First-principles data

CrMnO₇V₂ in C2
functional: LDA
volume: 11.3 Å³ per atom

PdPt3Ge4 in Pm
functional: GGA-PBEsol
mean distance from the Pt site to its 10 nearest neighbours: 2.731 Å

AlB2-type BaGa₂
functional: GGA-PBEsol
energy of formation: -0.48 eV per atom

AlGaNP in Pm
functional: GGA-PBEsol
remark: without LO-TO splitting
top optical phonon: 665 cm⁻¹

Sc3InN4 in C2/c
functional: GGA-PBEsol
energy of formation: -1.50 eV per atom

HfNOZr in R3m
functional: GGA-PBEsol
energy of formation: -2.25 eV per atom

cubic rubidium trifluorocadmate
functional: PET-MAD-S 1.6 (machine-learned potential)
energy of formation: -2.74 eV per atom

PtTe₄V in P2/m, +2.4% biaxial strain parallel to (001), zero out-of-plane strain
functional: GGA-PBEsol
density of states within about 0.2 eV of the Fermi level: 0.663 states/eV per atom
spin polarisation near the Fermi level: 52.41 %
largest spin moment on one atom: 1.614 μB
energy relative to the unstrained cell: 8.354 meV/atom
mean in-plane stress, positive in tension: 2.005 GPa